First-principles data

Q: What does HSE06 hybrid DFT give for neutral mercury on the sulfur site (Hg(S)) (next to 3 Hg and 1 Zn) in monoclinic HgZn2SSe2 (#6) (24-atom supercell)?
A: The calculated widest band gap in the vicinity of the Fermi level is 0.478 eV.

Q: What does GGA-PBEsol give for scandium-site niobium (Nb(Sc)) in monoclinic ScZr4In (#12) (1 out of 6)?
A: The substitutional energy is 0.6 eV.

Q: What does HSE06 hybrid DFT give for the tetragonal YbPb (110) surface (#123) (t_film = 10.0 Å) (remark: doubtful: it includes the strain energy of another functional's geometry)?
A: The E_surf is 0.5 J/m^2.

Task: estimate the HSE06 hybrid DFT result for O substituting for N (site 2 of 4) in Ta3Nb4C3N4 (P3m1) (25% O).
Answer: electronic density of states near the Fermi level (within about 0.4 eV) 0.285 states/eV per atom

Task: estimate the DFT-LDA result for a (100) film of HfGeTe (about 10 Å thick, with Pb for the outermost Ge).
Answer: electronic density of states near the Fermi level (within about 0.2 eV) 0.356 states/eV per atom

Task: estimate the SevenNet-l3i5 (machine-learned potential) result for monoclinic Hf3ZrMo4Si4 (#6).
Answer: bulk elastic modulus 163 GPa

Task: estimate the MACE-MPA-0 (machine-learned potential) result for the tetragonal Cs3TaO4 (100) surface (#121) (t_film = 6.1 Å).
Answer: E_surf 0.3 J/m^2

Q: What does MVS give for neutral platinum on the tellurium site (Pt(Te)) (site 1 of 2) in triclinic ordered PtSe1.2Te0.8 (#2) (30-atom supercell)?
A: The electronic density of states near the Fermi level (within about 0.4 eV) is 0.213 states/eV per atom.